Computed values

formula & space group & method & cell volume per atom [Å³ per atom] \\
\hline
Th(SO$_4$)(SeO$_3$) & Pmn2$_1$, No. 31 & r2SCAN & 18.9 \\
Hf$_3$CoB$_2$ & Amm2, No. 38 & r2SCAN & 14.0 \\